Computed values

According to DFT-r2SCAN, NaAg2AsS4 in I-42m has a r2SCAN band gap before spin-orbit correction of 1.33 eV.